First-principles data

GGA-PBEsol predicts that CdY2GaO (P4/mmm) has a volume of 20 A^3/atom.
optB88-vdW gives CsRbLa2O4 (P-6m2) a volume of 20 A^3/atom.